First-principles data

Task: estimate the r2SCAN meta-GGA result for orthorhombic GeCSn₆ (Cmm2, orthorhombic).
Answer: ΔEf 0.50 eV/atom

Q: What does SOGGA give for tetragonal Co₂Al₂Cu₃ (I4mm, tetragonal) (remark: doubtful: it includes the strain energy of another functional's geometry)?
A: The ΔEf is -0.16 eV/atom.

Task: estimate the DFT (PBEsol) result for triclinic Ga₄Al₃As₇ (P1, triclinic).
Answer: ΔEf -0.36 eV/atom

Q: What does LDA+SOC give for orthorhombic Sc₃Hf₂ZrIr₆ (Cmmm, orthorhombic)?
A: The ΔEf is -0.94 eV/atom.

Q: What does MACE-MPA-0 (machine-learned potential) give for monoclinic La₃B₂C₂O₂ (C2/m, monoclinic)?
A: The ΔEf is -1.46 eV/atom.

Task: estimate the MACE-MPA-0 (machine-learned potential) result for orthorhombic AgMnTiTe₄ (Imma, orthorhombic).
Answer: ΔEf -0.39 eV/atom

Task: estimate the HSE06 hybrid DFT result for rhombohedral LaSiO (R3̄m, rhombohedral) (remark: doubtful: it includes the strain energy of another functional's geometry).
Answer: ΔEf -2.24 eV/atom

Q: What does PET-OMat-S (machine-learned potential) give for monoclinic Sr₂MgHg₃ (Cm, monoclinic)?
A: The ΔEf is -0.43 eV/atom.

Q: What does HSE06 hybrid DFT give for tetragonal Y₅Ti₃N₈ (I4/mmm, tetragonal) (C2/m order with 58% unlike pairs) (remark: doubtful: it includes the strain energy of another functional's geometry)?
A: The ΔEf is -1.61 eV/atom.

Q: What does PET-MAD-S 1.6 (machine-learned potential) give for rhombohedral MgZnSSe (R3m, rhombohedral)?
A: The ΔEf is -1.26 eV/atom.

Q: What does HSE06 hybrid DFT give for cubic Cr₂AuSe₄ (Fd3̄m, cubic)?
A: The ΔEf is -0.61 eV/atom.

Q: What does r2SCAN meta-GGA give for monoclinic BePbPSb (Cc, monoclinic)?
A: The ΔEf is -0.01 eV/atom.

Q: What does SevenNet-l3i5 (machine-learned potential) give for cubic MnNi₁₅ (Pm3̄m, cubic)?
A: The ΔEf is 0.05 eV/atom.

Task: estimate the PBEsol+D3(BJ) result for trigonal CsCdBiBr₆ (P3̄1c, trigonal) (remark: doubtful: it includes the strain energy of another functional's geometry).
Answer: ΔEf -1.39 eV/atom

Q: What does DFT-LDA give for monoclinic HgGeZn₂Te₄ (C2/m, monoclinic) (remark: doubtful: it includes the strain energy of another functional's geometry)?
A: The ΔEf is -0.12 eV/atom.

Q: What does AM05 give for Cu2PbSeS2 (Cc) (remark: doubtful: it includes the strain energy of another functional's geometry)?
A: The ΔEf is -0.19 eV/atom.

Q: What does r2SCAN meta-GGA give for orthorhombic TaAu₃ (Pmmn, orthorhombic)?
A: The ΔEf is -0.02 eV/atom.

Task: estimate the MACE-MPA-0 (machine-learned potential) result for cubic VGa₄ (Im3̄m, cubic).
Answer: ΔEf -0.12 eV/atom

Task: estimate the DFT (PBEsol) result for tetragonal Ti₄MnMoNi₂ (P4/mmm, tetragonal).
Answer: ΔEf -0.33 eV/atom

Task: estimate the HSE06+D3(BJ) result for PtSSe (R3m) (R3m order with 12% unlike pairs) (remark: doubtful: it includes the strain energy of another functional's geometry).
Answer: ΔEf -0.45 eV/atom

Q: What does SOGGA give for orthorhombic CdHg₃STe₃ (Pmm2, orthorhombic) (remark: doubtful: it includes the strain energy of another functional's geometry)?
A: The ΔEf is -0.18 eV/atom.

Q: What does PET-OMAD-S (machine-learned potential) give for orthorhombic LaRuC₂ (Cmcm, orthorhombic)?
A: The ΔEf is -0.19 eV/atom.

Q: What does DFT (PBEsol) give for orthorhombic TiVPt₁₄ (Imm2, orthorhombic)?
A: The ΔEf is -0.29 eV/atom.

Q: What does RPA@r2SCAN give for tetragonal ZrZn₂Sb (I4̄m2, tetragonal) (remark: doubtful: it includes the strain energy of another functional's geometry)?
A: The ΔEf is -0.38 eV/atom.

Task: estimate the optPBE-vdW result for Ta5Rh (C2/m) (remark: doubtful: it includes the strain energy of another functional's geometry).
Answer: ΔEf -0.22 eV/atom

Task: estimate the SCAN+rVV10 result for hexagonal WMo₂Se₄Te₂ (P6̄m2, hexagonal).
Answer: ΔEf -0.44 eV/atom

Task: estimate the HSE06+D3(BJ) result for trigonal VWS₂Se₂ (P3̄m1, trigonal).
Answer: ΔEf -0.91 eV/atom

Task: estimate the DFT (PBEsol) result for Cd3ZnS2Te2 (P3m1).
Answer: ΔEf -0.49 eV/atom

Task: estimate the r2SCAN meta-GGA result for MoCo5 (Cmmm).
Answer: ΔEf 0.14 eV/atom

Task: estimate the SCAN+rVV10 result for trigonal W₂TiMoTe₈ (P3m1, trigonal) (remark: doubtful: it includes the strain energy of another functional's geometry).
Answer: ΔEf -0.22 eV/atom

Q: What does mBEEF give for monoclinic Mo₄V₅CrCo₂ (C2/m, monoclinic) (remark: doubtful: it includes the strain energy of another functional's geometry)?
A: The ΔEf is 0.07 eV/atom.

Task: estimate the MACE-MPA-0 (machine-learned potential) result for CaSO (Imm2) (remark: doubtful: it relaxed to a cell whose proportions differ from the given one's by over 8%).
Answer: ΔEf -1.87 eV/atom